VB [Pnma], no spin by DFT (r2SCAN) → E$_{form}$ -0.9 eV atom⁻¹; vs measured: VB (Cmcm): formation enthalpy -138.49 kJ/mol (298 K)
Hf3TiGe7TcF32 [Cm] by optB88-vdW → E$_{form}$ -2.9 eV atom⁻¹
tetragonal Sr$_3$Sc$_2$O$_5$Cl$_2$ [I4/mmm] by DFT (r2SCAN) → E$_{form}$ -3.4 eV atom⁻¹
monoclinic Pt$_4$AgAu [Cm] by DFT (r2SCAN) → ρ 18.86 g/cm^3, energy relative to competing phases 31 meV/atom, atomization energy per atom 4.84 eV atom⁻¹, D(E$_F$) 1.16 per eV per atom
trigonal BeZnAsI [P3m1], (0001) surface by r2SCAN+rVV10 (remark: from the mean of two unlike faces) → semilocal EA 2.91 eV, E$_{vac}$ − E$_{VBM}$ (semilocal DFT) 3.96 eV
NdTm3S6 [P21/m] by DFT (r2SCAN) → ρ 6.12 g/cm^3, energy relative to competing phases -9 meV/atom
orthorhombic PtP$_2$ [Pnnm] by DFT (r2SCAN) → ρ 8.86 g/cm^3, atomization energy per atom 4.90 eV atom⁻¹; vs measured: PtP2 (Pa-3): density 9.01 g/cm³
rhombohedral Ca$_8$LaPt$_6$ [R$\bar{3}$] by r2SCAN+rVV10 → bulk modulus K 61 GPa
trigonal ZrTe$_2$ [P$\bar{3}$m1] by DFT (r2SCAN) → volume 32 Å^3/atom
monoclinic BeSi$_4$O$_9$ [C2] by a search for surface states (r2SCAN) → theoretical energy range of the band gap covered by surface states 1.03 eV, theoretical in-gap extent of occupied surface states above the bulk VBM 1.03 eV, theoretical extension of empty surface states into the gap from the conduction band edge 0.00 eV
orthorhombic RhSiP [Pmn2$_1$], (110) surface by DFT (r2SCAN) → surface energy 1.3 J/m^2
trigonal Y$_4$As$_2$Se$_3$ [P$\bar{3}$m1] by r2SCAN+rVV10 → volume 27 Å^3/atom